formula & symmetry & theory & bulk modulus B [GPa] \\
\hline
Ge1 Mg6 O8 & Fm-3m & PET-OMAD-S (machine-learned potential) & 142 \\
zirconium tungsten nitride ZrWN & P31m & MACE-MPA-0 (machine-learned potential) & 182 \\
Ba2SrV2O8 & R-3m & PET-OMat-S+D3(BJ) (machine-learned potential) & 77 \\
As1 B5 N3 P1 & Imm2 & PET-OMAD-S (machine-learned potential) & 247 \\